{"formula": "amorphous In-Zn oxide (In:Zn = 1:5)", "case": "O atom (bonded to 4 Zn; 3.35 Å from the defect) at an O vacancy with one H 2.3 Å away (charge -1; as H on metal; the missing O was bonded to 1 In and 4 Zn; the metals nearest to the vacant site are Zn at 1.5 Å, Zn at 1.7 Å, Zn at 2.0 Å, Zn at 2.4 Å and In at 2.4 Å)", "xc": "r2SCAN", "remark": "such values missed their lab check; a learned potential made the glass; it may ionize in a larger cell; metals trap two of the electrons, and in HSE06 such forms are almost never as stable as charge +1", "¹⁷O NMR quadrupolar coupling parameter C_Q [MHz]": -3.03, "asymmetry parameter η of the electric field gradient tensor": 0.73}
{"formula": "amorphous In-Ga-O with In:Ga = 1:2", "case": "O atom (bonded to 1 In and 2 Ga; 2.78 Å from the defect) at an O vacancy holding one H (charge +1; as H on metal; the missing O was bonded to 1 In and 3 Ga; nearest metals Ga at 1.9 Å, Ga at 1.9 Å, Ga at 2.4 Å, In at 2.7 Å and Ga at 3.2 Å)", "xc": "LAK on r2SCAN geometries", "remark": "such values missed their lab check; a learned potential made the glass", "¹⁷O NMR quadrupolar coupling parameter C_Q [MHz]": 3.87}